First-principles data

Ga5Al3Sb8 [Cm] was studied in mTASK, where its calculated widest band gap in the vicinity of the Fermi level equals 1.035 eV and its calculated gap between the highest occupied and lowest unoccupied levels equals 1.035 eV. Within SOGGA, the Ti2Ni3Cu3(10-10) surface [R32] (3.9 Å thick film) is found to have a near-Fermi-level density of states (DOS, window half-width ≈ 0.2 eV) of 0.825 states/eV per atom. FePd6Cu2 [Fmmm] was studied in OFR2, where its net spin moment equals 0.51 μB per atom. The (010) surface of La3Ga2Ge4 [C2/m] (8.5 Å film) was studied in r2SCAN meta-GGA, where its near-Fermi-level density of states (DOS, window half-width ≈ 0.2 eV) equals 0.407 states/eV per atom. Within SCAN, Hf5ZrC3N3 [Amm2] (remark: doubtful: it includes the strain energy of another functional's geometry) is found to have an enthalpy of formation of -1.60 eV/atom. Within HSE06 hybrid DFT, the neutral O vacancy (V_O) (site 2 of 4) in MgCu2P2O8 [C2] (52-atom simulation cell) is found to have a calculated gap between the highest occupied and lowest unoccupied levels of 2.273 eV, a total spin magnetic moment of the cell of 8 μ_B and a max. atomic spin moment ms of 0.808 μ_B. Within DFT (PBEsol), the neutral In vacancy (V_In) (site 2 of 4) in CaSc2In9 [P4/mmm] (pure-element reservoirs, 24-atom supercell) (remark: doubtful) is found to have a ΔEf of 1.00 eV. Co on the Ir site (Co_Ir) in BaIr2RhGa4 [R-3m] (on 1 of 8 sublattice sites) was studied in DFT (PBEsol), where its near-Fermi-level density of states (DOS, window half-width ≈ 0.4 eV) equals 0.459 states/eV per atom. Within r2SCAN meta-GGA, Ru on the Ir site (Ru_Ir) in Sc2Ir [Fd-3m] (on 1 of 8 sublattice sites) is found to have a substitution energy of 1.24 eV. Within HSE06 hybrid DFT, the (10-10) surface of Y3RhGa3Sn2 [P-62m] (12.4 Å film) (remark: doubtful: it includes the strain energy of another functional's geometry) is found to have a surface formation energy of 0.93 J m-2. The (010) facet of ZrGe (zirconium monogermanide) [Cmcm] (15.1 Å thick film) was studied in r2SCAN meta-GGA, where its surface formation energy equals 1.48 J m-2. Within HSE06 hybrid DFT, Mg2AuGaSe4 [I-42m] is found to have a calculated energy gap of 1.91 eV. Within WC, the PdAgO2(100) surface [C2/m] (5.7 Å thick film) is found to have an electron affinity χ of 3.82 eV. the Ru2PtNiAl4(110) surface [P4/mmm] (6.4 Å thick film) was studied in HSE06 hybrid DFT, where its near-Fermi-level density of states (DOS, window half-width ≈ 0.2 eV) equals 0.320 states/eV per atom. Within RS-DDH, F on the O site (F_O) (5-fold site) in RbLiCrO4 [P31c] (on 1 of 24 sublattice sites) (remark: doubtful: the run may have ended in a false, metastable or unconverged electronic or spin state) is found to have a calculated widest band gap in the vicinity of the Fermi level of 3.298 eV and a calculated gap between the highest occupied and lowest unoccupied levels of 0.000 eV. Within DFT (PBEsol), La2I5 [P21/m] is found to have a near-Fermi-level density of states (DOS, window half-width ≈ 0.4 eV) of 0.502 states/eV per atom. A neutral S-on-Te antisite defect (S_Te) (site 1 of 6) in Cd5Zn2STe6 [P1] (pure-element reservoirs, 28-atom supercell) was studied in HSE06 hybrid DFT (remark: doubtful: it includes the strain energy of another functional's geometry), where its ΔEf equals -0.34 eV. Ca6CoNiMn2O12 [R32] was studied in r2SCAN0 (remark: not the ground state; doubtful: it includes the strain energy of another functional's geometry), where its alloy formation enthalpy from the R-3c parent compounds Ca3CoMnO6 and Ca3NiMnO6 equals 0.251 meV/atom. the IrRh2In4(10-11) surface [R-3m] (3.8 Å thick film) was studied in r2SCAN+SOC, where its WF equals 3.83 eV. Ti on the W site (Ti_W) in 2H-tungsten telluride (doped with 12.5% titanium) was studied in DFT (PBEsol) (remark: doubtful: the k-points may have missed a band edge, or a crossing of bands), where its calculated gap between the highest occupied and lowest unoccupied levels equals 0.101 eV. Within rev-vdW-DF2, the Mg2HfO4(100) surface [C2/m] (21.1 Å thick film) is found to have an electron affinity χ of 2.61 eV. Within HSE06 hybrid DFT, Ga on the In site (Ga_In) (site 3 of 4) in In4Sn3O12 [P1] (on 1 of 8 sublattice sites) is found to have a length of lattice vector a of 6.107 Å, a b-axis length of 6.195 Å, a c-axis length of 6.263 Å, an average distance from the impurity site to the 6 nearest atoms of 2.044 Å and a volumetric strain based on volume per atom of -1.554 %. the Zr8Bi(001) surface [I4/mmm] (4.2 Å thick film) was studied in DFT (PBEsol), where its surface formation energy equals 1.50 J m-2. Pt substituting for Cu in TiCu2Ga [Fm-3m] (1 in 16) was studied in r2SCAN meta-GGA, where its near-Fermi-level density of states (DOS, window half-width ≈ 0.4 eV) equals 0.378 states/eV per atom.